Simulation summary

Yb-doped polar orthorhombic HfO2 (Pca2₁) with Yb on 6.25% of cation sites and charge-compensating vacancies on 1.56% of O sites, unstressed, one Hf30Yb2O63 special quasi-random structure, single-domain, long axis labelled 1, positive 3 along the polarization relative to the fluorite parent phase; r²SCAN (remark: not checked against measurements); elastic stiffness coefficient c44 (Voigt notation): 90 GPa; elastic stiffness coefficient c55 (Voigt notation): 82 GPa; elastic stiffness coefficient c66 (Voigt notation): 122 GPa
ScCo2Si2 (space group I4/mmm); RPBE (remark: not checked against measurements); ρ₀λ product along a (constant mean free path approximation): 17.7 ×10⁻¹⁶ Ω m²; ρλ along the c axis at constant λ: 10.6 ×10⁻¹⁶ Ω m²; direction-averaged ρ₀λ product (constant mean free path approximation): 14.5 ×10⁻¹⁶ Ω m²
β-Ga2O3 (space group C2/m), Ni on Ga's site, charge -1, spin 1, on the Ga site with 6 O at a mean 2.00 Å, about Cs symmetry, nucleus: Ga with 6 O at 1.95 to 2.09 Å, 3.06 Å from the atom with the most spin, mean of 2 alike; r2SCAN on HSE06 geometries (remark: the isotropic part lacks core polarization; in a test radical the isotropic part was over 25% off the all-electron value); A_iso(⁶⁹Ga): -7.70 MHz; axial hyperfine coupling constant b of ⁶⁹Ga (with A∥ = a + 2b): 0.48 MHz
NiAl (space group Pm-3m), vacancy-mediated Ge diffusion, substitutional on the Ni site, paired with V_Ni; PBEsol on r2SCAN geometries (remark: the same calculation in r2SCAN missed its lab check; an upper bound); Q at fixed vacancy concentration: 2.50 eV
an isolated pair of neutral Si and In atoms, lowest electronic state found, relative to the separate atoms; scalar-relativistic CCSD(T) (remark: not checked against measurements); two-body interaction energy at 1.3 Å separation: 30.54 eV; two-body interaction energy at 1.4 Å separation: 20.40 eV; two-body interaction energy at 1.5 Å separation: 13.48 eV; two-body interaction energy at 1.6 Å separation: 8.649 eV; two-body interaction energy at 1.8 Å separation: 2.908 eV; two-body interaction energy at 2 Å separation: 0.206 eV
Si(001)-(2×1):H, reaction SiH3(g) + H* → SiH4(g) (abstraction by a radical) at a surface Si atom, lateral cell area of 2.36 nm²; r2SCAN+rVV10; transition-state interatomic distance of the Si–H bond made in the reaction: 2.06 Å; d(Si–H) at the TS (bond cleaved): 1.57 Å; lower bound on ν‡ (imaginary mode, absolute value): 228 cm-1
β-Si3N4 (space group P63/m), Ca-on-Si substitution (CaSi), defect charge of -2; HSE (remark: its small supercell probably lowers the symmetry); on-site force constant of Ca along the softest direction: 15.2 eV/Å²; on-site IFC of Ca (intermediate axis): 18.7 eV/Å²; on-site spring constant k_max of calcium in the direction of greatest stiffness: 24.1 eV/Å²
the second transition state in the aqueous cleavage of the In-As bond of In(OH)2(H2O)-AsH2 (a cluster model of InAs) by HCl, 3 further explicit waters, etchant at 1 mol/L, its parts already together, a path on which the metal first binds the new group; at this point: H transfer; ωB97M-V/SMD//B3LYP-D4; Wiberg bond index of the In–As bond to the leaving group: 0.74; partial charge on the central In from IAO population analysis: 1.28 e; leaving As atom charge (IAO): 0.09 e
gaseous Mo(CO)(NO), name: carbonyl(nitrosyl)molybdenum; PBE0-D3(BJ)//ωB97X-D3(BJ) (remark: not checked against measurements; the double hybrid and the other functionals disagree; not a one-electron transition, so may not be a spectrum's first strong band); anion vertical electron detachment energy (VEDE): 1.24 eV
amorphous InGaZnO4 generated with a cooling rate of 270 K/ps, O atom (bonded to 2 In and 1 Zn; 2.86 Å from the defect) at an O vacancy holding one H (charge -1; as H on metal; the missing O was bonded to 1 In, 1 Ga and 2 Zn; nearest metals Ga at 1.9 Å, Zn at 2.4 Å, Zn at 2.5 Å, In at 2.9 Å and Ga at 3.4 Å); LAK on r2SCAN geometries (remark: such values missed their lab check; a learned potential made the glass; it may ionize in a larger cell; metals trap two of the electrons, and in HSE06 such forms are almost never as stable as charge +1); ¹⁷O NMR quadrupolar coupling parameter C_Q: 3.90 MHz
amorphous Ga-Zn mixed oxide with a molar Ga-to-Zn ratio of 1:5, Zn atom (bonded to 4 O at 1.93 to 2.14 Å), quenched structure 2, no defects; HSE06 on r2SCAN geometries (remark: such values missed their lab check; a learned potential made the glass); C_Q (e²qQ/h) of ⁶⁷Zn: -21.7 MHz
amorphous phase of In-Ga-Zn-O with 2:2:1 cation stoichiometry, O atom (of a hydroxyl; neighbours Ga at 2.06 Å (which has 5 O), Zn at 2.09 Å (5 O), Zn at 2.10 Å (4 O); H at 0.992 Å; 0.99 Å from the defect) at interstitial H (charge -1; as a hydroxyl; nearest metals Zn at 2.5 Å, Ga at 2.5 Å, In at 2.8 Å, Zn at 2.8 Å and In at 3.0 Å); r²SCAN (remark: such values missed their lab check; a learned potential made the glass; metals trap two of the electrons, and in HSE06 such forms are almost never as stable as charge +1); ¹⁷O NMR quadrupolar coupling parameter C_Q: -4.39 MHz; electric-field-gradient (EFG) asymmetry η: 0.30
pristine Cu(111), reaction Hf(MeCp)2Me(OMe) → Hf(MeCp)2(OMe)* + Me* (Hf(MeCp)2Me(OMe) = methoxo(methyl)bis(methylcyclopentadienyl)hafnium) at a full inhibitor layer of butanethiol (bound by BuSH → C4H9S* + ½ H2; 6.1 per nm²), slab cell with a surface area of 1.48 nm²; r2SCAN+rVV10 (remark: not checked against measurements; a surface atom is drawn up, over an unknown barrier; from a constrained structure, not a true saddle); saddle-point energy relative to the isolated reactants: 2.83 eV; barrier height measured from the adsorbed state: 3.38 eV; change in transition-state energy on inhibition, inhibited minus uninhibited, most favourable site on each surface: 3.46 eV
WH2Cp2 adsorbed on W(110); r2SCAN+rVV10//rev-vdW-DF2 (remark: the same calculation in rev-vdW-DF2 missed its lab check on binding energies; some starts fell apart, so it may be short-lived); adsorption free energy in the harmonic approximation at 200 °C and 10 Pa: -4.25 eV; adsorption free energy in the harmonic approximation at 300 °C and 10 Pa: -3.96 eV; adsorption free energy in the harmonic approximation at 400 °C and 10 Pa: -3.68 eV
low quartz (SiO2), C-on-Si substitution neighboring a Si monovacancy (CSi–VSi), charge -3, spin 1/2, about C1 symmetry, nucleus: Si with 4 O at 1.58 to 1.65 Å, 3.59 Å from the atom with the most spin; HSE (remark: HSE06, which gave the structure, may spread the hole too far; the isotropic part lacks core polarization); smallest-magnitude principal value of the ²⁹Si hyperfine tensor: -15.9 MHz; ²⁹Si hyperfine parameter A2 (principal values ordered by magnitude): -16.5 MHz; ²⁹Si A-tensor eigenvalue of greatest magnitude: -30.5 MHz
amorphous In-Ga-Zn oxide (In:Ga:Zn = 2:1:1), O atom (bonded to 2 In and 1 Ga; 3.74 Å from the defect) at interstitial H (charge +1; as a hydroxyl; nearest metals Zn at 2.5 Å, In at 2.5 Å, In at 2.6 Å, Ga at 2.7 Å and In at 3.1 Å); r²SCAN (remark: such values missed their lab check; a learned potential made the glass); ¹⁷O NMR quadrupolar coupling parameter C_Q: 5.57 MHz; electric-field-gradient (EFG) asymmetry η: 0.17
gas-phase addition of SiH2Cl2 to MoOF4 to form Mo(SiH2ClO)ClF4; transition-state theory with Eckart tunneling on ωB97M-V//ωB97X-D3(BJ) (remark: not checked against measurements; may be far slower at low pressure); log₁₀ of the second-order rate constant (cm³ molecule⁻¹ s⁻¹) in the infinite-pressure limit at 100 °C: -31.9; log₁₀ of the second-order rate constant (cm³ molecule⁻¹ s⁻¹) in the infinite-pressure limit at 200 °C: -28.3; log₁₀ of the second-order rate constant (cm³ molecule⁻¹ s⁻¹) in the infinite-pressure limit at 300 °C: -25.9; log₁₀ of the second-order rate constant (cm³ molecule⁻¹ s⁻¹) in the infinite-pressure limit at 400 °C: -24.2
*Mo(OH)F4 → *MoOF4 + *H over Mo(110); r2SCAN+rVV10//rev-vdW-DF2 (remark: this method puts whole depositions too far uphill); energy of reaction with all species adsorbed separately: -0.75 eV
clean (100) surface of TiN, reaction Ru(EtCp)(dmpd) → Ru(EtCp)* + dmpd* (Ru(EtCp)(dmpd) = (2,4-dimethylpentadienyl)(ethylcyclopentadienyl)ruthenium) at a full inhibitor layer of aniline (bound by aniline → C6H6N* + ½ H2; 4.5 per nm²), less one molecule per cell,, slab cell with a surface area of 1.78 nm²; r2SCAN+rVV10 (remark: not checked against measurements; a structure isn't fully relaxed; from a constrained structure, not a true saddle; the inhibitors move aside, over an unknown barrier); saddle-point energy relative to the isolated reactants: 3.57 eV; change in transition-state energy on inhibition, inhibited minus uninhibited, most favourable site on each surface: 3.49 eV
bond cleavage in adsorbed SiCl2N(C(CH3)(NCH(CH3)2))(CH(CH3)2) yielding the adsorbates iPr-amd and SiCl2 on silicon-terminated CoSi2(111), iPr-amd: N,N'-diisopropylacetamidinate; optB88-vdW//rev-vdW-DF2 (remark: not checked against measurements); energy of reaction with all species adsorbed separately: 0.19 eV
gaseous Sn(CH3)Cl; ωB97X-D3(BJ); magnitude of the dipole moment: 2.99 D
amorphous MoO3 with 4.1 OH/nm² (model of the native oxide on Mo), bis(dimethylamino)dimethylsilane adsorbed, slab cell with a surface area of 1.46 nm²; transition-state theory on rev-vdW-DF2//r2SCAN+rVV10 (remark: not checked against measurements; an electron probably moves on adsorption; one patch of a glass that a learned potential made; the adsorbed molecule is an ion); Arrhenius desorption activation energy of the intact molecule at 250 °C: 0.85 eV; log10(k_des/s⁻¹) for molecular desorption at 150 °C: 7.7; log10(k_des/s⁻¹) for molecular desorption at 250 °C: 9.6; log10(k_des/s⁻¹) for molecular desorption at 350 °C: 10.9; log10(k_des/s⁻¹) for molecular desorption at 450 °C: 11.8
isolated Br atom on suspended pristine monolayer h-BN; HSE06-D3(BJ) on r2SCAN+rVV10 geometries (remark: r2SCAN+rVV10 missed the one such barrier measured; bonds of the sheet break open; partly strain, at r2SCAN+rVV10's lattice constant); transition-state energy for permeation relative to the free atom: 10.47 eV; energy relative to ½ Br2 (at the transition state for passing through): 11.62 eV
isolated neutral Ge–As atom pair, zero of energy at infinitely separated atoms, lowest electronic state obtained; scalar-relativistic CCSD(T) (remark: not checked against measurements); two-body interaction energy at 0.7 Å separation: 544.5 eV; two-body interaction energy at 0.8 Å separation: 304.9 eV; two-body interaction energy at 0.9 Å separation: 178.1 eV; two-body interaction energy at 1 Å separation: 108.5 eV; two-body interaction energy at 1.1 Å separation: 67.88 eV; two-body interaction energy at 1.2 Å separation: 42.86 eV
RuAl (space group Pm-3m), Mg substituting for Ru at the (110) antiphase boundary, 1/2[1-11] shift, after a sideways translation away from the ideal geometry; r²SCAN; nearest-neighbour distance of Mg at the site closest to the fault plane: 2.676 Å; QTAIM charge of Mg at a site remote from the fault: 1.57 e; shortest interatomic distance to Mg at a site far from the fault: 2.727 Å; V_rel (far from the fault): 5.5 Å³
hydrogenated amorphous SiC with 42 atomic percent hydrogen (simulated as Si40C44H60), reaction Si-C + H2 → Si-H + H-C of one molecule with one Si-C bond, at one typical 1.88 Å bond of the attacked SiC4 unit, leaving-group C attached to 2 H and 2 Si, its other bonds at 107°, 108° and 111° to this one; r2SCAN+rVV10 (remark: the glass is a bond-switching model; other bonds change too); zero-point energy (ZPE) contribution to the transition state energy, referenced to the isolated molecule and the empty glass: 0.12 eV
Al3Sc (space group Pm-3m), V_Al–I complex; RPBE on rescaled r2SCAN geometries (remark: not checked against measurements; the small cell strains the interstitial, raising its energy); log10 of the vacancy concentration per host atom required to trap 50% of the I at 100 °C: -49.3; log10 of the vacancy concentration per host atom required to trap 50% of the I at 400 °C: -27.3; log10 of the vacancy concentration per host atom required to trap 50% of the I at 800 °C: -17.1
V_O+2H complex in a-InGaZnO (In:Ga:Zn = 2:3:1), mean value over the sites; HSE (remark: a learned potential made the glass; not checked against measurements; in r2SCAN it would probably ionise first at some sites); lowest barrier for a single H hop between metal atoms, charge state 0: 1.02 eV
solid Sc(acac)3, molecular crystal, space group Pbca, 8 formula units per primitive cell, hypothetical packing copied from the V analogue; PBE0-D4//rev-vdW-DF2 (remark: the same calculation in rev-vdW-DF2 missed its lab check on differences between like compounds); electronic energy change on sublimation (no vibrational terms): 130.5 kJ mol⁻¹; latent heat of sublimation at 298 K: 125.2 kJ mol⁻¹; dispersion component (D4) of the static energy of sublimation: 137.5 kJ mol⁻¹
zinc-blende AlP, Mo-on-Al substitution (MoAl), charge state +1, 2 unpaired electrons, free-carrier scattering neglected; r2SCAN + T-matrix and Boltzmann transport (remark: this method missed its lab check on dopants that give free carriers; the defect's scattering is probably a little low; leaves out scattering by the defect's spin or reorientation); critical defect density nc for a 10% loss of lattice thermal conductivity (LTC) at 300 K: 4.9e+18 cm^-3; critical defect density nc for a 50% loss of lattice thermal conductivity (LTC) at 300 K: 7.7e+19 cm^-3
the hcp Ru(0001) / 7 atomic planes of Ta-terminated WC-type TaN(0001) / hcp Ru(0001) junction, listed from the bottom up, matched at 16:13:16 surface cells, strained by up to 1.4%, each crystal's close-packed rows turned from the last one's by 14° then 14°; LAK + Landauer transport (remark: the same calculation in r2SCAN missed its lab check on sharp joins of pure metals; an idealized interface); ASR (area-specific resistance): 39.7 fΩ m²; average probability of electron reflection: 98.5 %; Landauer conductance per unit area: 0.02482 ×10¹⁵ S/m²
gas-phase reaction Zn(nPr)2 → ZnH(nPr) + propene; transition-state theory on ωB97M-V//PBE0-D3(BJ) (remark: not checked against measurements); log10(k∞/s⁻¹) at 200 °C: -6.8; log10(k∞/s⁻¹) at 300 °C: -3.3; log10(k∞/s⁻¹) at 400 °C: -0.8